Simulation summary

N on O's site in amorphous InGaZnO4 (cooled at 270 K/ps), at an O site originally bonded to Ga at 1.82 Å, In at 2.14 Å, In at 2.32 Å | r2SCAN meta-GGA (remark: a learned potential made the glass; not checked against measurements, and a related check on crystals missed; one site in one model) | reaction energy Er for occupying the vacant O site from ½N2 (charge state going from 0 to -1, electron chemical potential at the CBM, negative if downhill) 0.41 eV | reaction energy Er for occupying the vacant O site from ½N2 (charge state going from +2 to -1, electron chemical potential at the CBM, negative if downhill) 0.85 eV